Crystal	Space group	Theory	VRH shear modulus G [GPa]	E_VRH [GPa]	Elastic modulus C11 [GPa]	Elastic modulus C12 [GPa]	Elastic modulus C13 [GPa]	Elastic modulus C33 [GPa]
Y3Cu2Ag	P4/mmm	PET-MAD-S 1.6 (machine-learned potential)	30.78	80.41	109.1	48.01	49.96	107.9